Computed values

r2SCAN+rVV10 run on fcc Pt (111)/fergusonite PrNbO₄ (010) stack (remark: this method failed a lab check: work of separation) finished: separation work = 0.942 J/m2
r2SCAN+rVV10 run on cubic Ca₃SnO (110)/tetragonal SrS₂ (112) stack finished: separation work = 1.63 J/m2, d_min (film–substrate) = 2.59 angstrom, interface dipole Δ = -0.710 eV
r2SCAN+rVV10 run on hexagonal Mo₂GaC (0001)/tetragonal MgF₂ (101) stack, fit 4 (remark: this method failed a lab check: work of separation) finished: separation work = 1.14 J/m2
r2SCAN+rVV10 run on perovskite YScO₃ (100)/tetragonal CuGaS₂ (110) stack finished: separation work = 1.19 J/m2, d_min (film–substrate) = 1.88 angstrom, interface dipole Δ = -1.23 eV
r2SCAN+rVV10 run on cubic BaNbO₃ (110)/delafossite PtCoO₂ (011̄2) stack finished: separation work = 1.50 J/m2, d_min (film–substrate) = 1.86 angstrom, contact potential difference (CPD) = -1.92 eV
r2SCAN+rVV10 run on cubic K₂O (111)/hexagonal MoSe₂ (0001) stack finished: separation work = 0.366 J/m2, d_min (film–substrate) = 3.29 angstrom, interface dipole Δ = -2.31 eV
r2SCAN+rVV10 run on bilayer CrPSe4 (remark: this method failed a lab check: work of separation) finished: interfacial work of separation = 0.271 J/m2
r2SCAN+rVV10 run on cubic CaTe (100)/c-BN (110) stack finished: separation work = 0.304 J/m2, d_min (film–substrate) = 2.60 angstrom, interface dipole Δ = -0.320 eV
r2SCAN+rVV10 run on wurtz-stannite AgCd₂GaS₄ (100)/cubic SrCl₂ (110) stack finished: separation work = 0.381 J/m2, d_min (film–substrate) = 2.25 angstrom, interface dipole Δ = 1.19 eV
r2SCAN+rVV10 run on orthorhombic RuAs₂ (010)/cubic Si (110) stack, fit 3 finished: separation work = 2.57 J/m2, d_min (film–substrate) = 2.36 angstrom, interface dipole Δ = -0.280 eV
r2SCAN+rVV10 run on zircon-type NbBO₄ (110)/tetragonal MgAs₄ (101) stack finished: separation work = 0.577 J/m2, d_min (film–substrate) = 1.96 angstrom, interface dipole Δ = 0.885 eV
r2SCAN+rVV10 run on cubic LaH₂ (111)/B2 TbMg (111) stack finished: separation work = 1.32 J/m2, d_min (film–substrate) = 2.18 angstrom, contact potential difference (CPD) = -0.215 eV
r2SCAN+rVV10 run on Zn(0001) on Ta2C(01−11) (anti-CdI2 structure) finished: ideal work of separation (W_sep) = 2.37 J/m2, Wad (capped at 2γ_metal) = 1.15 J/m2, contact angle (CA) = 0 deg, interface spacing = 2.09 angstrom
r2SCAN+rVV10 run on hexagonal Nb₂GaC (0001)/monoclinic YTaO₄ (001) stack (remark: this method failed a lab check: work of separation) finished: separation work = 2.33 J/m2
r2SCAN+rVV10 run on cubic HfRu (100)/orthorhombic Ag₂BaSnS₄ (001) stack (remark: this method failed a lab check: work of separation) finished: separation work = 2.80 J/m2
r2SCAN+rVV10 run on cubic ThN (100)/hexagonal TaB₂ (0001) stack finished: separation work = 3.40 J/m2, d_min (film–substrate) = 2.74 angstrom, contact potential difference (CPD) = -3.96 eV
r2SCAN+rVV10 run on cubic Rb₂O (111)/hexagonal MoSe₂ (0001) stack finished: separation work = 0.356 J/m2, d_min (film–substrate) = 3.41 angstrom, interface dipole Δ = -2.55 eV
r2SCAN+rVV10 run on Re(0001) on La2SiO5(100) (X1 oxyorthosilicate structure) (remark: this method failed a lab check: a work of adhesion's change between two substrates) finished: ideal work of separation (W_sep) = 1.41 J/m2, Wad (capped at 2γ_metal) = 1.41 J/m2, contact angle (CA) = 124 deg
r2SCAN+rVV10 run on P63mc ZnO(10-10) on Pna21 CdP2(100), fit 3 finished: separation work = 1.23 J/m2, d_min (film–substrate) = 2.21 angstrom, interface dipole Δ = 0.246 eV
r2SCAN+rVV10 run on orthorhombic Co₂Si (001)/tetragonal Sn (110) stack finished: separation work = 2.62 J/m2, d_min (film–substrate) = 2.44 angstrom, contact potential difference (CPD) = 0.405 eV
r2SCAN+rVV10 run on rhombohedral Ga₂O₃ (0001)/hexagonal BN (0001) stack finished: separation work = 0.543 J/m2, d_min (film–substrate) = 2.58 angstrom, interface dipole Δ = 1.35 eV
r2SCAN+rVV10 run on P63/mmc Ru(10-10) on I-42d ZnCN2(100) (remark: this method failed a lab check: work of separation) finished: separation work = 1.26 J/m2
r2SCAN+rVV10 run on orthorhombic Sb₂S₃ (100)/cubic Si (110) stack, fit 2 finished: separation work = 1.15 J/m2, d_min (film–substrate) = 2.16 angstrom, interface dipole Δ = -0.677 eV
r2SCAN+rVV10 run on rhombohedral KPrS₂ (101̄4)/cubic InP (110) stack finished: separation work = 0.602 J/m2, d_min (film–substrate) = 2.65 angstrom, interface dipole Δ = -1.33 eV
r2SCAN+rVV10 run on cubic RuAl (110)/tetragonal GeO₂ (110) stack, fit 3 (remark: this method failed a lab check: work of separation) finished: separation work = 1.45 J/m2
r2SCAN+rVV10 run on TiAl (101) coating on CaF₂ (111) (remark: this method failed a lab check: a work of adhesion's change between two substrates) finished: ideal work of separation (W_sep) = 0.530 J/m2, Wad (capped at 2γ_metal) = 0.529 J/m2, contact angle (CA) = 138 deg
r2SCAN+rVV10 run on fcc Rh (100)/trigonal BaMg₂As₂ (0001) stack, fit 2 (remark: this method failed a lab check: work of separation) finished: separation work = 2.49 J/m2
r2SCAN+rVV10 run on orthorhombic V₃B₄ (001)/cubic Sc₃InN (100) stack finished: separation work = 2.77 J/m2, d_min (film–substrate) = 2.43 angstrom, contact potential difference (CPD) = 0.754 eV
r2SCAN+rVV10 run on RuAl (110) coating on LaOBr (001) (remark: this method failed a lab check: a work of adhesion's change between two substrates) finished: ideal work of separation (W_sep) = 0.490 J/m2, Wad (capped at 2γ_metal) = 0.493 J/m2, contact angle (CA) = 145 deg
r2SCAN+rVV10 run on Fm-3m YSb(100) on Fm-3m Rh(100) finished: separation work = 2.98 J/m2, d_min (film–substrate) = 2.64 angstrom, contact potential difference (CPD) = -1.06 eV
r2SCAN+rVV10 run on antifluorite Ir₂P (110)/cubic ScPdSb (110) stack (remark: this method failed a lab check: work of separation) finished: separation work = 2.79 J/m2
r2SCAN+rVV10 run on tetragonal Ga₂AsP (100) [zincblende (110)]/cubic SrTiO₃ (110) stack finished: separation work = 1.27 J/m2, d_min (film–substrate) = 1.96 angstrom, interface dipole Δ = 1.39 eV